DFT results

diffusion of the pair of substitutional Mg and a vacancy on Si sites along the (011) twin boundary in MnP-type NiSi; r2SCAN (remark: not checked against measurements); defect segregation energy with respect to bulk NiSi (negative = bound): -0.36 eV